Calculated properties

Crystal, Space group, System, Functional, Result
TaMo2C, P63/mmc, "(11-20) slab, 4.5 Å thin film", DFT (r2SCAN), mean nearest-neighbor separation 2.192 Å; film thickness measured between the outermost atomic centers 3.197 Å; closest atom–atom distance 2.017 Å
Mg3Sc4Al, P4/mmm, "(110) surface, 4.9 Å film", DFT (r2SCAN), mean nearest-neighbor separation 2.967 Å; film thickness measured between the outermost atomic centers 3.652 Å; closest atom–atom distance 2.919 Å
Sn2MnTe4, C2/m, "(100) slab, 20.3 Å thin film", DFT-PBEsol, mean nearest-neighbor separation 2.798 Å; film thickness measured between the outermost atomic centers 18.88 Å; closest atom–atom distance 2.673 Å
Sc2AgGa, P4/mmm, "(110) slab, 11.7 Å thin film", DFT (r2SCAN), mean nearest-neighbor separation 2.856 Å; film thickness measured between the outermost atomic centers 9.801 Å; closest atom–atom distance 2.783 Å
CaScAuTe3, P21/m, "(001) slab, 9.6 Å thin film", DFT-PBEsol, mean nearest-neighbor separation 2.839 Å; film thickness measured between the outermost atomic centers 7.225 Å; closest atom–atom distance 2.724 Å
VRu, -, "slab cut parallel to the (110) plane, thickness of about 13 Å, with substitution of the outermost Ru by Co", DFT-PBEsol, mean nearest-neighbor separation 2.462 Å; out-of-plane distance between the outermost atoms 10.48 Å; nearest-neighbour separation between a substitutional atom and the host film 2.235 Å
U2Ni3Al, P63/mmc, "(10-10) slab, 4.5 Å thin film", DFT-PBEsol, mean nearest-neighbor separation 2.484 Å; film thickness measured between the outermost atomic centers 2.914 Å; closest atom–atom distance 2.400 Å
Zr2ZnIn, Pmmm, "(110) slab, 5.0 Å thin film", DFT (r2SCAN), mean nearest-neighbor separation 2.888 Å; film thickness measured between the outermost atomic centers 3.623 Å; closest atom–atom distance 2.825 Å
Fr2NaAsBr6, Fm-3m, "(110) slab, 15.6 Å thin film", hybrid DFT (HSE06), mean nearest-neighbor separation 2.875 Å; film thickness measured between the outermost atomic centers 15.89 Å; closest atom–atom distance 2.430 Å
Rh5Co, P-3m1, "(10-10) slab, 4.6 Å thin film", DFT (r2SCAN), mean nearest-neighbor separation 2.531 Å; film thickness measured between the outermost atomic centers 3.615 Å; closest atom–atom distance 2.364 Å
gallium(II) oxide (GaO), Immm, "(010) slab, 6.0 Å thin film", hybrid DFT (HSE06), mean nearest-neighbor separation 1.909 Å; film thickness measured between the outermost atomic centers 3.945 Å; closest atom–atom distance 1.890 Å
PtS2Cl2, C2/m, "atomically thin sheet, 3-layer-thick film", HSE06+D3, mean nearest-neighbor separation 2.213 Å; out-of-plane distance between the outermost atoms 18.20 Å; average layer-to-layer distance 6.897 Å
Pt3Pd2Zn4, P-3m1, "(10-11) slab, 10.1 Å thin film", DFT (r2SCAN), mean nearest-neighbor separation 2.535 Å; film thickness measured between the outermost atomic centers 9.077 Å; closest atom–atom distance 2.467 Å
VMo4Ir5, P4/mmm, "(110) slab, 5.8 Å thin film", DFT (r2SCAN), mean nearest-neighbor separation 2.659 Å; film thickness measured between the outermost atomic centers 3.817 Å; closest atom–atom distance 2.579 Å
Hf4Zr2CN5, C2/m, "(010) slab, 14.5 Å thin film", DFT (r2SCAN), mean nearest-neighbor separation 2.217 Å; film thickness measured between the outermost atomic centers 12.76 Å; closest atom–atom distance 2.158 Å
HfNbWC3, P3m1, "(11-20) slab, 9.5 Å thin film", DFT (r2SCAN), mean nearest-neighbor separation 2.114 Å; film thickness measured between the outermost atomic centers 7.975 Å; closest atom–atom distance 2.012 Å
MoRh2Co, I4/mmm, "(100) slab, 7.5 Å thin film", DFT (r2SCAN), mean nearest-neighbor separation 2.574 Å; film thickness measured between the outermost atomic centers 5.660 Å; closest atom–atom distance 2.543 Å
LuO2, C2/m, "(010) slab, 5.3 Å thin film", hybrid DFT (HSE06), mean nearest-neighbor separation 1.909 Å; film thickness measured between the outermost atomic centers 3.586 Å; closest atom–atom distance 1.434 Å
lutetium dodecaboride (LuB12), Fm-3m, "(001) slab, 11.1 Å thin film", DFT (r2SCAN), mean nearest-neighbor separation 1.755 Å; film thickness measured between the outermost atomic centers 9.748 Å; closest atom–atom distance 1.644 Å
zirconium(IV) telluride (ZrTe2), C2/m, "(010) slab, 11.6 Å thin film", DFT-PBEsol, mean nearest-neighbor separation 2.850 Å; film thickness measured between the outermost atomic centers 10.25 Å; closest atom–atom distance 2.722 Å
Co2Ag2Cu3, C2/m, "(100) slab, 8.5 Å thin film", DFT-PBEsol, mean nearest-neighbor separation 2.444 Å; film thickness measured between the outermost atomic centers 7.315 Å; closest atom–atom distance 2.295 Å
V5Cr3, -, "slab cut parallel to the (110) plane, thickness of about 8 Å, with substitution of the outermost Cr by Ti", DFT-PBEsol, mean nearest-neighbor separation 2.457 Å; out-of-plane distance between the outermost atoms 6.659 Å; nearest-neighbour separation between a substitutional atom and the host film 2.538 Å
TaWMo2, P4/mmm, "(110) slab, 6.7 Å thin film", DFT (r2SCAN), mean nearest-neighbor separation 2.690 Å; film thickness measured between the outermost atomic centers 4.480 Å; closest atom–atom distance 2.641 Å
Ca4BiTe2Br, I4/mmm, "(100) slab, 15.7 Å thin film", hybrid DFT (HSE06), mean nearest-neighbor separation 3.111 Å; film thickness measured between the outermost atomic centers 12.96 Å; closest atom–atom distance 3.032 Å